Computed values

aqueous [Al(HO₂)(H₂O)₅]²⁺ ion, octahedral, singlet, ligand bound by 1 O, protonated at O; ligand, in any protonation state: peroxide by B3LYP-D4/C-PCM with 12 explicit outer waters => Al–O(ligand) distance (mean) 1.895 Å, mean Al–O(water) bond distance 1.917 Å, number of hydrogen bonds accepted from the solute by outer-shell water molecules 10, number of H-bonds accepted from outer-shell waters 2